Computed values

Compound, Case, Method, Remark, "E(+4/+3) − E_V, with E_V of amorphous InGaZnO₄ [eV]"
an O vacancy with added S near the interface of amorphous SiO2 on amorphous InGaZnO4, 3.3 Å into the amorphous InGaZnO4 from interface 1, HISS, one site in one model; one charge is only metastable; the passivant doesn't stay bonded at the defect; includes a wider rearrangement of the stack; an unsure charge correction; its depth differs with its charge; the same calculation in HSE06 missed its lab check, 4.80